Sn3Ge3S3TeSe2 (Cm, #8) was studied in HSE06, where its theoretical electronic band gap equals 0.61 eV.
FeGaGe (F-43m, #216) was studied in PET-OMat-S (machine-learned potential) (remark: without LO-TO splitting), where its ω_max(Γ) equals 209 cm-1.
AuSn2 (R-3m) (+1.5% shear strain between [11-20] and [0001]) was studied in PET-OMat-S (machine-learned potential) (remark: doubtful: this method may have relaxed the cell to another structure than the given one; without LO-TO splitting), where its ω_max(Γ) equals 96 cm-1.
In4SbP3 (Pm-3m, #221) was studied in r2SCAN, where its E_form equals 0.00 eV/atom.
Hg2Zn4S3Se3 (P3m1) was studied in PBEsol, where its directional harmonic mean hole mass ⟨1/m_h*⟩⁻¹ equals 0.183 m_0, its shear modulus (VRH average) equals 23.80 GPa, its isotropic Young's modulus in the Voigt–Reuss–Hill (VRH) scheme equals 63.61 GPa, its elastic stiffness coefficient c11 equals 95.34 GPa and its elastic stiffness coefficient c12 equals 50.71 GPa.
CsBeCl3 (C2/m, #12) was studied in r2SCAN+D4, where its electron band mass equals 0.42 m_0.
Within r2SCAN, Ge3Sn (P3m1, #156) is found to have a N(E) within ~0.2 eV of E_F of 0.048 states/eV per atom.
YScRhNi (F-43m, #216) was studied in PBEsol, where its average volume per atom equals 17.4 Å³/atom.
RbYSTe (R3m, #160) was studied in LAK, where its electron band mass equals 0.57 m_0.
MoAs2 (C2/m, #12) (shear strain of +4.5% between the [001] and [010] directions) was studied in HSE06, where its N(E) within ~0.2 eV of E_F equals 0.155 states/eV per atom, its strain energy equals 7.212 meV per atom and its shear stress τ equals 3.045 GPa.
Cs2KRbSe2 (P-4m2, #115) was studied in MACE-MPA-0 (machine-learned potential), where its E_form equals -1.08 eV/atom.
B7NAs6 (R3) was studied in HISS, where its theoretical electronic band gap equals 2.63 eV.